Calculated properties

Calculations on Cd3ZnTe4 (Cm) with GGA-PBE yield an energy of formation of -0.45 eV/atom.
Calculations on GeSi2 (P3m1, #156) with BLYP (remark: doubtful: it includes the strain energy of another functional's geometry) yield an energy of formation of 0.06 eV/atom.
Calculations on PdPtGe2 (P4mm, #99) (started as P4mm) with MACE-MPA-0 (machine-learned potential) yield a volume of 16.0 Å³/atom.
Calculations on orthorhombic perovskite LaScO3 (+2% biaxial strain in the (001) plane, other dimensions held) with GGA-PBE yield a mean electron mass of 1.33 m_e.
Calculations on MnSnTa2O8 (C2/m, #12) (+0.8% biaxial strain in the (100) plane) with GGA-PBE yield a largest spin moment on one atom of 4.829 μB, an energy relative to the unstrained cell of 0.578 meV/atom and a mean in-plane stress, positive in tension of 0.762 GPa.
Calculations on SnSi3CGe3 (Cm, #8) (+1.5% biaxial strain in the (001) plane) with GFN1-xTB (tight binding) yield a computed band gap of 0.00 eV.
With SevenNet-0 (machine-learned potential), we obtain for Sr2HfTiO6 (Amm2) (-1% biaxial strain in the (001) plane) an energy relative to the unstrained cell of 2.537 meV/atom and a mean in-plane stress, positive in tension of -3.056 GPa.
Calculations on CuSn2ZnO4 (P4mm) with optB88-vdW yield a density of states within about 0.2 eV of the Fermi level of 0.244 states/eV per atom.
With GGA-PBE, we obtain for Sr2MgWO6 (P4/mbm) (remark: doubtful) an energy of formation of -2.60 eV/atom.
Calculations on PbNi2O3 (Cmmm, #65) with r²SCAN yield a lattice constant a of 3.720 Å, a lattice constant b of 11.66 Å, a lattice constant c of 3.729 Å, a density of 7.652 g/cm³, a mean distance to the nearest neighbour of 2.000 Å and a shortest distance from Ni to its first shell of neighbours of 1.868 Å.
With GGA-PBE, we obtain for PtMoS2Te2 (P-6m2, #187) a density of states within about 0.2 eV of the Fermi level of 0.560 states/eV per atom.
Calculations on Ba8Sb4OH2 (I4/mmm, #139) with GGA-PBEsol yield a computed smallest direct gap of 0.501 eV.